Simulation summary

GeSnF2I2, 2D form by DFT-LDA -> average in-plane Young's modulus Y2D 60.63 N/m
Bi2Se3, 2D form by SevenNet-l3i5 (machine-learned potential) -> average in-plane Young's modulus Y2D 45.16 N/m
WMoSe4, sheet by PET-OMAD-S (machine-learned potential) -> average in-plane Young's modulus Y2D 108.9 N/m
ZrSeTe, 2D form by r2SCAN meta-GGA -> average in-plane Young's modulus Y2D 61.29 N/m
MoS2, 2D form by SCAN -> average in-plane Young's modulus Y2D 143.1 N/m
GaS, 2D form by SevenNet-0 (machine-learned potential) -> average in-plane Young's modulus Y2D 50.80 N/m
SnPtTe4, sheet by PET-MAD-S 1.6+D3(BJ) (machine-learned potential) -> average in-plane Young's modulus Y2D 45.46 N/m
SnS2, 2D form by DFT-LDA -> average in-plane Young's modulus Y2D 73.62 N/m
InBiPF, 2D form by GGA-PBEsol -> average in-plane Young's modulus Y2D 44.80 N/m
LiAlCl4, 2D form by GGA-PBEsol -> average in-plane Young's modulus Y2D 33.84 N/m
GaN, 2D form by PET-OMAD-S (machine-learned potential) -> average in-plane Young's modulus Y2D 105.3 N/m
ordered In0.5Ga0.5S, 2D form by PET-OMat-S (machine-learned potential) -> average in-plane Young's modulus Y2D 58.17 N/m